DFT results

TiPtZn2 in F-43m, neutral Zn vacancy / r2SCAN with the RPA's correction / Zn vacancy formation energy with RPA correction: 0.58 eV